DFT results

We ran HSE06 on a neutral Kr interstitial in H4CoO2Br2 (C2/m) (27-atom cell) (remark: doubtful) and found that its calculated widest gap near the Fermi level is 3.631 eV.